wurtzite AlN (space group P63mc), B on Al's site next to Li on Al's site, charge -1, spin 1/2, about C1 symmetry, nucleus: Al with 4 N at 1.86 to 1.96 Å, 1.96 Å from the atom with the most spin | PBEsol on HSE06 geometries | quadrupole coupling eQVzz/h of ²⁷Al 6.08 MHz | net spin on the atom (in its Voronoi cell) 0.002 electrons
InSb (indium(III) antimonide), Ni$_{i}$ center, μ$_i$ = μ$_i$(pure element) for every species | rev-vdW-DF2 with HSE06 band edges (remark: an unsure finite-size correction; a lower state may be missing; not checked against measurements) | formation energy with Fermi level in mid gap 1.31 eV | most stable charge with Fermi level in mid gap 1 e
gaseous Al(CF3)3, name: tris(trifluoromethyl)aluminium | binary-encounter-Bethe (BEB) theory on G0W0 levels//ωB97X-D3(BJ) (remark: not checked against measurements) | electron energy at the peak of the ionization cross section 114 eV
diamond-cubic Ge (space group Fd-3m), Ga on Ge's site next to a vacancy of Ge, at the measured lattice, charge -2, spin 1/2, about Cs symmetry, nucleus: Ge with 4 Ge at 2.45 to 2.48 Å, 4.29 Å from the atom with the most spin, mean of 2 alike | PBEsol on HSE06 geometries (remark: probably depends on the cell's size; sensitive to the k-mesh; the isotropic part lacks core polarization) | isotropic ⁷³Ge hyperfine coupling a -3.72 MHz | axial ⁷³Ge hyperfine coupling b (A∥ = a + 2b) -1.08 MHz
gas-phase protolysis TiHCpCl2 + H2 → TiH2CpCl + HCl | PBE0-D3(BJ)//ωB97X-D3(BJ) (remark: the same calculation in ωB97M-V missed its lab check on activation energies; the saddle lies below the separated products) | activation enthalpy at 298 K (from separated reactants, singlet path) 162.9 kJ/mol
adlayer of Cp on Al-terminated D023-ZrAl3(110), in-plane cell area 1.47 nm² | rev-vdW-DF2 | work function (0.7 per nm²) 4.05 eV | mean Bader charge per adsorbate (0.7 per nm²) -0.78 e | work function (1.4 per nm²) 3.99 eV | mean Bader charge per adsorbate (1.4 per nm²) -0.79 e | work function (2.0 per nm²) 4.01 eV | mean Bader charge per adsorbate (2.0 per nm²) -0.79 e
bare wurtzite ZnO(10-10), ordered monolayer of the carboxylic acid C19H38O2 (R-COOH → RCOO* + H*, R = octadecyl, H* on a surface anion), Γ = 4.47 molecules nm⁻², 3/cell | rev-vdW-DF2 (remark: this kind of calculation missed its lab check; such changes were mostly too negative) | change in work function on coating (the step in the vacuum level, with no band bending) -0.60 eV
zinc-blende GaSb (space group F-43m), Hf on Ga's site, charge +1, no free-carrier scattering | r2SCAN + T-matrix and Boltzmann transport (remark: this method missed its lab check on dopants that give free carriers; the defect's scattering is probably a little low) | threshold defect concentration (lowering the lattice thermal conductivity at 300 K by 10%) 2.7e+18 cm⁻³ | threshold defect concentration (lowering the lattice thermal conductivity at 300 K by 50%) 5.4e+19 cm⁻³
amorphous In-Ga oxide (In:Ga = 3:1), In atom (bonded to 5 O; 3.93 Å from the defect) at two interstitial H from a split H2 (charge 0; as one H on metal and a hydroxyl; the metals nearest to either H are In at 1.9 Å, In at 2.4 Å, Ga at 2.4 Å, In at 2.5 Å and In at 2.9 Å) | LAK on r2SCAN geometries (remark: such values missed their lab check, which had only other elements; a learned potential made the glass) | quadrupole coupling C_Q of ¹¹⁵In 295 MHz
β-Si$_3$N$_4$(0001) surface with 6.0 NH$_2$ and 6.0 NH groups per nm², O atom (in C2CoNO3; bonded to C; one of 2 alike) of the adsorbed product of the step Co(CO)3(NO) → Co(CO)2(NO)* + CO, areal coverage of 0.67 per square nanometer | PBEsol ΔSCF on r2SCAN+rVV10 geometries (remark: not checked against measurements; the product may have lower forms; less sure, as electrons probably drifted into a level that the hole pulls down) | core-level O 1s binding-energy shift (relative to O bonded to C in gaseous Co(CO)3(NO)) -2.82 eV
an interstitial O2 molecule in amorphous InGaZnO4 (cooled at 3 K/ps) | DD-PBE0 (remark: a learned potential made the glass; not checked against measurements; it may sooner change its charge at most sites; a lower hop is often missed; one hop doesn't show how mobile it is; the sites that gave a value needn't be typical) | standard deviation over sites beside voids of the lowest single-hop barrier (charge 0, O2 moves to another place) 0.80 eV
In-Ga-Zn oxide (amorphous, 4:2:3 metal atomic ratio), O atom (bonded to 2 In and 2 Zn; 3.92 Å from the defect) at interstitial H (charge -1; as H on metal; nearest metals Zn at 1.6 Å, In at 2.0 Å, Zn at 2.7 Å, Zn at 2.8 Å and Zn at 3.1 Å) | HSE06 on r2SCAN geometries (remark: such values missed their lab check; a learned potential made the glass; usually not the lowest form at this charge; includes a lasting rearrangement of the glass) | quadrupole coupling C_Q of ¹⁷O -2.51 MHz